DFT results

[r²SCAN + Kubo-Greenwood on PBEsol geometries] hexagonal Co in P6₃/mmc, randomly located hydrogen interstitial defects (H_i), 6.2 per 100 lattice sites, begun with parallel moments, atoms at rest, averaged over directions (remark: not checked against measurements; the extrapolation to zero broadening is over 20% unsure; may be somewhat high, as the method gives the perfect crystal a resistivity too; functionals differ widely on it; this functional tends to overestimate metals' moments): ρ0↑ (↑ = spin parallel to the starting moments) = 25 micro-ohm cm, spin-down residual resistivity (spin antiparallel to the initial moments) = 15 micro-ohm cm